DFT results

Y4Rh3Pd (space group P4/mmm), Vac_Rh^× (site 1 of 3), 32-atom cell, from the pure elements | HSE06 (remark: doubtful: it includes the strain energy of another functional's geometry) | formation energy 2.0 eV
Rb2FeSe2O6 (space group R-3m), O_i^×, 44-atom cell, from the pure elements | HSE06 (remark: doubtful: it includes the strain energy of another functional's geometry) | formation energy 1.4 eV